DFT results

1. Zr3Au4Al2 (C2/m): r²SCAN DOS(E_F) (with SOC) 0.45 per eV per atom
2. Sr2MgPt7P3 (I-4m2): r²SCAN DOS(E_F) (with SOC) 0.36 per eV per atom
3. LaNiIrGa2 (P4/nmm): r²SCAN DOS(E_F) (with SOC) 0.50 per eV per atom
4. Fe2Ni5Pt4 (C2/m): r²SCAN DOS(E_F) (with SOC) 0.82 per eV per atom, cohesive energy E_c including the spin-orbit interaction 4.94 eV/atom
5. Y3Pt2 (P4/mbm): r²SCAN DOS(E_F) (with SOC) 0.56 per eV per atom, cohesive energy E_c including the spin-orbit interaction 5.60 eV/atom
6. Ce3PbSn6 (Cmmm): r²SCAN DOS(E_F) (with SOC) 0.66 per eV per atom
7. Pt4GeSi (P4/mmm): r²SCAN DOS(E_F) (with SOC) 0.25 per eV per atom
8. Ag5BiS6 (C2/m): r²SCAN DOS(E_F) (with SOC) 0.44 per eV per atom
9. Li2YbPuF8 (I-4): r²SCAN DOS(E_F) (with SOC) 0.91 per eV per atom
10. SrAgAuSn2 (I-4m2): r²SCAN DOS(E_F) (with SOC) 0.31 per eV per atom
11. HfNb3Mn4 (P4/mmm): r²SCAN DOS(E_F) (with SOC) 0.50 per eV per atom, cohesive energy E_c including the spin-orbit interaction 4.74 eV/atom
12. Sr2InHfO6 (P21/c): r²SCAN DOS(E_F) (with SOC) 0.64 per eV per atom
13. Ca5Pt3 (I4/mcm): r²SCAN DOS(E_F) (with SOC) 0.44 per eV per atom, cohesive energy E_c including the spin-orbit interaction 4.06 eV/atom
14. Y4Ir3Ag (R-3m): r²SCAN DOS(E_F) (with SOC) 0.52 per eV per atom
15. Sr3Ir3Si2 (Pnma): r²SCAN DOS(E_F) (with SOC) 0.44 per eV per atom
16. Au12In5Si2 (C2/m): r²SCAN DOS(E_F) (with SOC) 0.23 per eV per atom
17. Ni2Pt3Ag (P4/mmm): r²SCAN DOS(E_F) (with SOC) 0.82 per eV per atom
18. Sc4RhIr (C2/c): r²SCAN DOS(E_F) (with SOC) 0.91 per eV per atom, cohesive energy E_c including the spin-orbit interaction 5.36 eV/atom
19. Ca2PdPt3Sn4 (P-4m2): r²SCAN DOS(E_F) (with SOC) 0.42 per eV per atom
20. Ta6NbMo2 (C2/m): r²SCAN DOS(E_F) (with SOC) 0.97 per eV per atom
21. Y2CoPt4Ge3 (P-4m2): r²SCAN DOS(E_F) (with SOC) 0.53 per eV per atom
22. ZrPt2In7 (I4/mmm): r²SCAN DOS(E_F) (with SOC) 0.29 per eV per atom
23. MgPd4Bi (C2/m): r²SCAN DOS(E_F) (with SOC) 0.44 per eV per atom
24. Ba6Pt2S (R-3): r²SCAN DOS(E_F) (with SOC) 0.75 per eV per atom